DFT results

r2SCAN+rVV10 run on unsupported 3-cation-layer (001) slab cleaved from ferroelectric o-Hf0.5Zr0.5O2 (Pca21), polar c axis, layer-by-layer Hf/Zr ordering, coverage of 2 H2O on each face with 1 H⁺ relocated from the positive to the negative face, both per 26 Å² (remark: not checked against measurements; sensitive to the arrangement of H) finished: vacuum level of the positively polarized surface relative to the negatively polarized surface = 0.46 eV, IP − IP_bare (each from the bulk valence band edge and averaged over both faces) = -1.59 eV
HSE06 on r2SCAN+rVV10 geometries run on unsupported 8-cation-layer (011) slab cleaved from ferroelectric o-ZrO2 (Pca21), polar axis [001], replacements of 3 O by 2 N, 1 per side per 38 Å² cell (remark: not checked against measurements; it may have no barrier to the lower form; only metastable) finished: vacuum level of the positively polarized surface relative to the negatively polarized surface = -1.05 eV
r2SCAN on r2SCAN+rVV10 geometries run on unsupported 5-cation-layer (111) slab cleaved from ferroelectric o-HfO2 (Pca21), c as the polar axis, uptake of 4 HF per surface in a 45 Å² cell (remark: not checked against measurements; some molecules are loosely bound and turn easily; sensitive to the arrangement of H) finished: vacuum level of the positively polarized surface relative to the negatively polarized surface = -2.63 eV